Er3CuGeS7 (P63): calculated and measured properties

Density. Calculations give 6.06 g/cm³ with r²SCAN+rVV10 and 5.96 g/cm³ with DFT-r2SCAN. Measurements give 6.0248 g/cm³ (hexagonal, calculated from X-ray cell).